Simulation summary

* Ru(0001) (clean surface), reaction Hf(OtBu)4 → C16H35HfO4* + H* (by C-H scission; Hf(OtBu)4 = tetrakis(tert-butoxo)hafnium) at a full inhibitor layer of acetylacetone (enol) (bound by Hacac → C5H7O2* + ½ H2; 2.5 per nm²), less one molecule per cell,, 1.57 nm² surface unit cell: r2SCAN+rVV10 Bader atomic charge of the Ru atom taking part in the reaction, at the transition state 0.10 e, Bader atomic charge of the C atom taking part in the reaction, at the transition state -0.18 e, Bader atomic charge of the H atom taking part in the reaction, at the transition state -0.07 e